First-principles data

With HSE06, we obtain for ordered LaTa0.5Nb0.5O4 [P2] (+0.75% shear deformation between [100] and [010]) a ⟨d_NN⟩ of 1.993 Å, a distance from niobium to the closest atom in its first coordination shell of 1.840 Å and a maximum first-shell bond length around niobium of 2.250 Å.
With PBEsol, we obtain for Y2ZnSiN4 [I-42m] (constrained to the ZnY2GeN4 lattice) a ⟨d_NN⟩ of 1.965 Å and an average distance from the Si site to its 4 nearest neighbors of 1.802 Å.
With HSE06, we obtain for Y3AsS3 [Cm] (constrained to the In3AsS3 lattice) a ⟨d_NN⟩ of 2.532 Å and an average distance from the Y site to its 4 nearest neighbors of 2.604 Å.
Calculations on ordered Ba1.5Sr0.5GeO4 [Amm2] (+3% shear deformation between [100] and [010]) with HSE06 yield a ⟨d_NN⟩ of 2.126 Å, a distance from oxygen to the closest atom in its first coordination shell of 1.856 Å and a maximum first-shell bond length around oxygen of 2.007 Å.
Calculations on β-iron disilicide ((010)-plane biaxial strain: -3%, cell clamped out of plane) with HSE06 yield a ⟨d_NN⟩ of 2.256 Å, a distance from iron to the closest atom in its first coordination shell of 2.254 Å and a maximum first-shell bond length around iron of 2.371 Å.
Calculations on low-temperature monoclinic barium bismuthate [P2_1/c] (+2.4% shear deformation between [010] and [100]) with PBEsol yield a ⟨d_NN⟩ of 2.258 Å, a distance from oxygen to the closest atom in its first coordination shell of 2.126 Å and a maximum first-shell bond length around oxygen of 2.309 Å.
Calculations on Ge3O4 [Pbam] (+1.12% shear strain between [100] and [010]) with r2SCAN yield a ⟨d_NN⟩ of 1.928 Å, a distance from oxygen to the closest atom in its first coordination shell of 1.903 Å and a maximum first-shell bond length around oxygen of 2.009 Å.
With PBEsol, we obtain for MnAgS2 [P6_3/mmc] (constrained to the AgNiS2 lattice) a ⟨d_NN⟩ of 2.284 Å and an average distance from the Mn site to its 6 nearest neighbors of 2.276 Å.
Calculations on HfBaAs2O8 [P-3m1] (constrained to the BaHfV2O8 lattice) with r2SCAN yield a ⟨d_NN⟩ of 1.820 Å and an average distance from the As site to its 4 nearest neighbors of 1.696 Å.
Calculations on ordered SnS0.4Se0.6 [I4/mmm] (constrained to the Ge5S2Se3 lattice) with r2SCAN yield a ⟨d_NN⟩ of 2.725 Å and an average distance from the Sn site to its 6 nearest neighbors of 2.768 Å.
Calculations on Y3PdNiCuSi3 [P-6] (+2.4% biaxial strain in the (0001) plane, other dimensions held) with r2SCAN yield a ⟨d_NN⟩ of 2.691 Å, a distance from palladium to the closest atom in its first coordination shell of 2.826 Å and a maximum first-shell bond length around palladium of 2.890 Å.
With r2SCAN, we obtain for Sc5Pt4Sn [P4/mmm] (+2.4% uniaxial strain along [100], other dimensions held) a ⟨d_NN⟩ of 2.895 Å, a distance from scandium to the closest atom in its first coordination shell of 2.851 Å and a maximum first-shell bond length around scandium of 3.348 Å.
With HSE06, we obtain for CdCu2SiTe4 [Ama2] (+4.5% shear deformation between [100] and [010]) a ⟨d_NN⟩ of 2.589 Å, a distance from silicon to the closest atom in its first coordination shell of 2.536 Å and a maximum first-shell bond length around silicon of 2.555 Å.
With r2SCAN, we obtain for ordered HgSe0.25S0.25Te0.5 [I-4] (constrained to the Cd4SeSTe2 lattice) a ⟨d_NN⟩ of 2.652 Å and an average distance from the Hg site to its 4 nearest neighbors of 2.724 Å.
Calculations on ordered Sc2Te0.25Se0.75 [I4mm] (constrained to the Sc8TeS3 lattice) with r2SCAN yield a ⟨d_NN⟩ of 2.731 Å and an average distance from the Se site to its 6 nearest neighbors of 2.784 Å.
With PBEsol, we obtain for Sc2Al3BN6 [R3] (+3% biaxial strain in the (0001) plane, other dimensions held) a ⟨d_NN⟩ of 1.838 Å, a distance from boron to the closest atom in its first coordination shell of 1.617 Å and a maximum first-shell bond length around boron of 1.792 Å.